formula & symmetry & method & result \\
\hline
Ta$_{3}$SeI$_{3}$Br$_{4}$ & P3m1, trigonal & r²SCAN+rVV10 & minimum Ta–Se interatomic distance 2.52 Å; minimum Ta–Br interatomic distance 2.56 Å; minimum Ta–I interatomic distance 2.87 Å \\
CeCoP & I41md & r²SCAN & minimum Co–P interatomic distance 2.25 Å; minimum Ce–Co interatomic distance 2.94 Å \\
TiPd$_{6}$Al$_{5}$ & Immm, orthorhombic & r²SCAN & minimum Pd–Al interatomic distance 2.65 Å; minimum Ti–Pd interatomic distance 2.66 Å \\
Nb2Ru2Zn & Cmcm & r²SCAN & minimum Nb–Ru interatomic distance 2.59 Å; minimum Ru–Zn interatomic distance 2.70 Å \\
CoBe$_{12}$ & I4/mmm, tetragonal & r²SCAN & Be–Be nearest-neighbor distance 2.04 Å; minimum Co–Be interatomic distance 2.46 Å \\
NaErCl$_{4}$ & P2/c, monoclinic & r²SCAN+rVV10 & minimum Er–Cl interatomic distance 2.52 Å; minimum Na–Cl interatomic distance 2.72 Å \\
RuPtP & F$\bar{4}$3m, cubic & r²SCAN & minimum Pt–P interatomic distance 2.41 Å; minimum Ru–P interatomic distance 2.41 Å \\
MgPt$_{2}$Ag & P4/mmm, tetragonal & r²SCAN & minimum Mg–Pt interatomic distance 2.81 Å; minimum Pt–Ag interatomic distance 2.81 Å \\